Formula; Symmetry; System; Theory; Remark; Result
rhombohedral rubidium praseodymium oxide (RbPrO2); R-3m, no. 166; -; mBEEF; -; "electronic DOS in a window of about ±0.2 eV centered on the Fermi energy 0.912 states/eV per atom; average electron speed at the Fermi level 0.825 10⁵ m/s; spin polarisation near the Fermi level 100 %; maximum local spin moment 1.928 μ_B"
rhombohedral S6Se2TiW3; R-3m, no. 166; -; GGA-PBEsol; -; formation energy from the elements -0.7 eV per atom
tetragonal Cr-Ga compound Cr2Ga; I4/mcm, no. 140; -; MACE-MPA-0 (machine-learned potential); -; volume 13 Å³ per atom
rhombohedral As2Ga4NP; R3m, no. 160; -; r²SCAN; -; "lattice parameter a 3.788 Å; c 37.11 Å; theoretical density 5.118 g cm⁻³; average nearest-neighbour interatomic distance 2.244 Å; shortest As–neighbor distance in the first coordination shell 2.372 Å; longest As bond length in the first coordination shell 2.444 Å"
trigonal B2Nb3Sn2Ti; P3m1, no. 156; -; HSE; -; electronic DOS in a window of about ±0.2 eV centered on the Fermi energy 0.381 states/eV per atom
rhombohedral cadmium mercury zinc sulfide (CdHg2Zn2S5); R3m, no. 160; -; GGA-PBEsol; -; formation energy from the elements -0.5 eV per atom
Cs2Ba2STe2; C2/m; -; HSE; -; "theoretical minimum direct band gap 2.834 eV; hole conductivity effective mass (directional harmonic mean) 0.586 mₑ"
Sc2Au2Cd3; R-3m; -3.6% biaxial strain in the (0001) plane, other dimensions held; r²SCAN; -; "average nearest-neighbour interatomic distance 2.740 Å; shortest Cd–neighbor distance in the first coordination shell 2.748 Å; longest Cd bond length in the first coordination shell 3.124 Å"
tetragonal Pd-Zn compound Pd5Zn; P4/mmm, no. 123; -; PET-OMAD-S (machine-learned potential); -; wavenumber of the lowest-lying optical phonon at the Brillouin zone centre (negative if imaginary) 75.73 1/cm
monoclinic scandium bismuth vanadium oxide (ScBi3V2O9); C2/m, no. 12; -; HISS; -; maximum local spin moment 1.141 μ_B
Cs2PdO2; Immm; on the lattice of Rb2PdO2; r²SCAN; -; theoretical energy gap 1.3 eV
tetragonal calcium tantalum platinum silicide (Ca2TaPt4Si3); P-4m2, no. 115; -; HSE; without LO-TO splitting; highest-frequency Γ mode without LO–TO splitting 370 1/cm
FePdSb; P4/nmm; -; HSE12s; -; net spin moment 1.1 μB per atom
Mn2CuAu3; Cmmm; -; PET-OMat-S (machine-learned potential); doubtful: it relaxed to a cell whose proportions differ from the given one's by over 8%; volume 16 Å³ per atom
Sr2SbI; R-3m; -; r²SCAN; -; "C13 14.53 GPa; C33 33.52 GPa; C44 14.16 GPa; polycrystalline Poisson's ratio ν (Hill average) 0.248; longitudinal sound velocity v_l (polycrystalline) 3.153 km/s; S-wave velocity of the polycrystalline material 1.826 km/s"
tetragonal Sc-Au compound Sc3Au5; P4/mmm, no. 123; -; GGA-PBEsol; -; electronic DOS in a window of about ±0.2 eV centered on the Fermi energy 0.510 states/eV per atom